DFT results

Calculations on ZrSe<sub>2</sub>Br<sub>2</sub> (space group #12) (-2.4% biaxial strain in the (001) plane) with rVV10 yield a calculated minimum direct energy gap of 1.000 eV.
Calculations on ZnCdMgTe<sub>2</sub>Se (space group #5) with r²SCAN yield a theoretical density of 4.927 g/cm^3, a mean nearest-neighbor separation of 2.619 Å, a unit-cell edge length a of 6.208 Å, a lattice parameter b of 18.77 Å, a c lattice constant of 6.205 Å and an interaxial angle β in the conventional cell of 90.08 °.
With r²SCAN, we obtain for Mo<sub>8</sub>W (space group #139) (+3.6% biaxial strain in the (100) plane, other dimensions held) a mean nearest-neighbor separation of 2.795 Å, a shortest W–neighbor distance in the first coordination shell of 2.795 Å and a first-shell W bond distance (max.) of 2.795 Å.
Calculations on ZnHfMg (space group #129) with MACE-MPA-0 (machine-learned potential) (remark: doubtful: it relaxed to a cell whose proportions differ from the given one's by over 8%) yield a B<sub>0</sub> of 69 GPa.